Calculated properties

## Pt5Ag6 in Cm, neutral Pt vacancy (next to 7 Ag and 5 Pt), 33-atom cell
WC results
density of electronic states g(E) within roughly 0.4 eV on either side of the Fermi level: 0.595 states/eV per atom

## Sc2MnC2 in C2/m
SOGGA results
remark: doubtful: it includes the strain energy of another functional's geometry
ΔHf: -0.44 eV/atom

## ordered Sn0.5Ge0.5SeTe in P1, no. 1
HSE06 results
calculated energy band gap: 1.07 eV

## ScAsO3 in R3m
HSE06+BSE results
lowest direct exciton binding energy: 0.725 eV
lowest optically allowed excitonic transition energy: 5.036 eV
real part of the complex refractive index at 589 nm with excitonic effects: 2.064

## K2AuAgO4 in Amm2, no. 38
GGA-PBEsol results
calculated energy band gap: 0.75 eV

## NiCr2TiO6 in R3, no. 146, neutral O vacancy (site 1 of 2), 40-atom cell, from the pure elements
HSE06 results
remark: doubtful: it includes the strain energy of another functional's geometry
energy of formation: 5.53 eV

## Sc2NiAs (010) in Amm2, no. 38, 9.1 Å film
BEEF-vdW results
density of electronic states g(E) within roughly 0.2 eV on either side of the Fermi level: 0.996 states/eV per atom

## Tl2ReCl2Br4 (110) in C2/m, no. 12, 17.2 Å film
HSE06 results
remark: not the ground state
avg. NN distance rNN: 2.641 Å
slab thickness between the outermost nuclei: 15.11 Å
minimum nearest-neighbour distance: 2.344 Å

## LaPtAs in P6_3/mmc, no. 194, P atom occupying an As lattice site, 1 in 12
SOGGA results
density of electronic states g(E) within roughly 0.4 eV on either side of the Fermi level: 0.367 states/eV per atom

## ordered Rb1.5K0.5AgSb in Pm, no. 6, Na atom occupying a K lattice site, 1 in 4
r²SCAN results
unit cell dimension a: 6.727 Å
unit-cell edge length b: 6.396 Å
c-axis lattice parameter: 7.041 Å
average bond length at the dopant site (15 nearest neighbors): 3.986 Å
lattice volume change on a per-atom basis: -1.011 %

## Ca8PtIn2 in C2/m
SevenNet-0 (machine-learned potential) results
remark: without LO-TO splitting
maximum zone-center phonon frequency (no LO-TO splitting): 182 cm⁻¹

## RuN2 in Pnnm, Bi substituting for Ru, 1 in 8
GGA-PBEsol results
density of electronic states g(E) within roughly 0.4 eV on either side of the Fermi level: 0.394 states/eV per atom

## NbRuNiAl (100) in I-4m2, no. 119, 4.0 Å film
r²SCAN results
density of electronic states g(E) within roughly 0.2 eV on either side of the Fermi level: 0.687 states/eV per atom

## Cd4HgSeTe4 in Cm, Zn substituting for Cd (site 4 of 4), 1 in 12
GGA-PBEsol results
calculated gap between the highest occupied and lowest unoccupied levels: 0.022 eV

## Sb3AsTe3 in C2/m, no. 12
r²SCAN results
density of electronic states g(E) within roughly 0.4 eV on either side of the Fermi level: 0.156 states/eV per atom

## MgHfPt2SbAs in Fdd2, no. 43
r²SCAN results
formation energy referenced to the I-42d phases of MgHfPt2Sb2 and MgHfPt2As2: 16.15 meV per atom

## B2 VRu in Pm-3m, K substituting for V, 1 in 16
r²SCAN+SOC results
density of electronic states g(E) within roughly 0.4 eV on either side of the Fermi level: 1.232 states/eV per atom

## Y2Cu2Ga (100) in Immm, no. 71, 6.2 Å film
GGA-PBEsol results
density of electronic states g(E) within roughly 0.2 eV on either side of the Fermi level: 0.947 states/eV per atom

## Hf2PtGe2 in C2/m, (010) surface, 6.1 Å film
HSE06 results
calculated energy band gap: 0.00 eV

## VWAsP (100) in Pmn2_1, no. 31, 9.8 Å film
SG4 results
remark: doubtful: it includes the strain energy of another functional's geometry
surface energy σ: 2.24 J/m2

## ScV2 (100) in I4/mmm, no. 139, 7.9 Å film
MS1 results
density of electronic states g(E) within roughly 0.2 eV on either side of the Fermi level: 1.194 states/eV per atom

## Cr3Si-type triniobium aluminide, Pb atom occupying an Al lattice site, 1 in 8
HSE06 results
density of electronic states g(E) within roughly 0.4 eV on either side of the Fermi level: 0.970 states/eV per atom

## TeSO4 in Cc, neutral Li interstitial, 24-atom cell
HSE06 results
largest displacement magnitude among host-lattice atoms: 0.617 Å

## PdAu4Al in Amm2, no. 38
N12 results
density of electronic states g(E) within roughly 0.2 eV on either side of the Fermi level: 0.343 states/eV per atom

## ScAuAg, film, in (110) orientation,, about 7 Å thick, with Pd for the outermost Ag
HSE06 results
density of electronic states g(E) within roughly 0.2 eV on either side of the Fermi level: 0.456 states/eV per atom

## W2Mo2Ir3Pt in Pmm2, neutral Pt-on-Mo antisite, 32-atom cell, from the pure elements
HSE06 results
remark: doubtful: it includes the strain energy of another functional's geometry
energy of formation: 0.35 eV

## MgScPd6 in P4/mmm, neutral Mg-on-Sc antisite, 32-atom cell
HSE06 results
density of electronic states g(E) within roughly 0.4 eV on either side of the Fermi level: 0.579 states/eV per atom

## Ga4As3Sb in Cm, Se substituting for Sb (site 2 of 2), 1 in 6
PET-OMAD-S (machine-learned potential) results
substitution energy: -0.79 eV

## Y2SiSe in I41/amd, (110) surface, 8.1 Å film
r²SCAN+SOC results
E_vac − EF: 3.69 eV

## BiSbTe3 in Pmn21
TM results
remark: doubtful
electron band mass: 0.23 m_e

## Sr2PdAg in P21/m, (010) surface, 4.6 Å film
GGA-PBEsol results
remark: doubtful
density of electronic states g(E) within roughly 0.2 eV on either side of the Fermi level: 0.633 states/eV per atom

## Ca4PBr5 in C2/m, no. 12, Sb atom occupying a P lattice site, 1 in 4
r²SCAN results
substitution energy: 0.94 eV